Calculated properties

[r2SCAN+rVV10] orthorhombic RuOF2 in #36: maximum local moment m_max = 0.94 Bohr magnetons, volume magnetization μ0M = 0.00 T, energetic preference for ferromagnetism over the lowest-lying alternative ordering = -162 meV per magnetic atom